Computed values

Calculations on rhenium at an interstitial site (Re_i) in Si (elemental silicon) (charge 0, spin 1/2, about D2 symmetry, nucleus: Si with 4 Si at 2.35 to 2.39 Å and 1 Re at 2.72 Å, 2.72 Å from the atom with the most spin, mean of 2 alike, the lower in isotropic coupling's size of 2 such) with r²SCAN on HSE06 geometries (remark: sensitive to the k-mesh; rough, as it's sensitive to the k-mesh; the isotropic part lacks core polarization) yield an isotropic hyperfine constant a(²⁹Si) of 10.4 MHz and a ²⁹Si dipolar hyperfine coupling T (A∥ = a_iso + 2T) of -0.50 MHz. With PBEsol on HSE06 geometries, we obtain for the silicon self-interstitial (Si_i) in 3C-carborundum (F-43m) (3C polytype, charge +1, spin 1/2, about Cs symmetry, nucleus: Si with 3 C at 1.77 to 1.98 Å and 4 Si at 2.14 to 2.39 Å, part of the defect, 2.14 Å from the atom with the most spin) (remark: this charge is never the stable one; the state is in doubt; the isotropic part lacks core polarization) an isotropic hyperfine constant a(²⁹Si) of -7.42 MHz and a ²⁹Si dipolar hyperfine coupling T (A∥ = a_iso + 2T) of -5.12 MHz.